Simulation summary

* In17Sn12 (No. 217), (110)-oriented surface: r2SCAN (remark: on (110), nearest to In) energy of CO2's fragments side by side in r2SCAN 1.06 eV
* D019 Co3Pt, (0001)-oriented surface: r2SCAN (remark: on (0001), next to Co) energy of CO2's fragments side by side in r2SCAN -0.43 eV